First-principles data

| formula | space group | theory | transverse speed of sound in a polycrystal [km/s] | elastic Debye temperature [K] |
|---|---|---|---|---|
| WNi2Ru2 | No. 12 | PET-OMat-S (machine-learned potential) | 2.944 | 416.1 |
| BaSr3In4P4 | I4mm | PET-MAD-S 1.6 (machine-learned potential) | 2.190 | 232.4 |
| ordered Sr0.5Ca0.5MoO4 | No. 82 | PET-OMat-S (machine-learned potential) | 2.659 | 364.4 |
| KAgReBrCl5 | No. 1 | MACE-MPA-0 (machine-learned potential) | 0.889 | 94.72 |
| PtNi8 | No. 139 | DFT (PBEsol) | 3.060 | 458.3 |
| K4Ag2SbBi | Amm2 | DFT (PBEsol) | 1.474 | 151.1 |
| Hf2ScRu4In | No. 10 | PET-OMat-S (machine-learned potential) | 2.674 | 347.1 |
| Sc4CoRh5Sn4 | No. 6 | PET-OMat-S (machine-learned potential) | 2.757 | 347.8 |